DFT results

PBEsol gives Pb substituting for In (site 4 of 4) in In2GaN3 [P3m1] (1 in 12) a calculated occupied-unoccupied gap of 0.000 eV.